SnAs3 (Pmm2) was studied in r2SCAN+SOC, where its density of states within about 0.4 eV of the Fermi level equals 0.359 states/eV per atom.